{"compound": "W2KRbO6", "space_group": "Fm-3m", "method": "PET-OMAD-S (machine-learned potential)", "remark": "doubtful: the cell and its end members may not have kept one structure", "mixing energy relative to KWO3 and RbWO3 in the Pm-3m structure [meV atom⁻¹]": 1.667}